DFT results

PBEsol predicts that a nanosheet of As2BiSbSe3Te3 has an electron band mass of 0.10 m0.

r2SCAN+D3(BJ) predicts that ordered CdTe0.5S0.5 (#115) has an electron band mass of 0.11 m0.

mBJ predicts that AlInO18P6 (#1) has an electron band mass of 0.89 m0.

LDA predicts that a nanosheet of Bi2GeTe4 (#166) (layer count 2) has an electron band mass of 0.10 m0.

r2SCAN+D3(BJ) gives a sheet of rhombohedral Bi2Se3 (R-3m) (1 layer) an electron band mass of 0.13 m0.

PBE+D3(BJ) predicts that a sheet of GeP (C2/m) (1 layer) has an electron band mass of 0.26 m0.

PBEsol+D3(BJ) predicts that BiO6SbSr (#149) has an electron band mass of 0.40 m0.

optB86b-vdW gives In4SeS3 (Pm) an electron band mass of 0.22 m0.

WC gives KMg4AsO3 (P-6m2) an electron band mass of 0.18 m0.

LDA predicts that SnGeSi2O8 (Pmmm) has an electron band mass of 0.31 m0.

PBE gives AgKO3Si (#15) an electron band mass of 0.43 m0.

PBEsol predicts that Ge4Mg3O12Zn (#5) has an electron band mass of 0.33 m0.

PBE predicts that a nanosheet of Pt3S4Se2 (remark: doubtful) has an electron band mass of 0.37 m0.

GLLB-SC gives Bi4GeSnTe8 (#12) an electron band mass of 0.14 m0.

PBEsol gives ordered BaTe0.75S0.25 (#221) an electron band mass of 0.36 m0.

LDA predicts that GeSb2SeTe3 (#160) (remark: doubtful: the gap is so narrow that the bands may be inverted) has an electron band mass of 0.12 m0.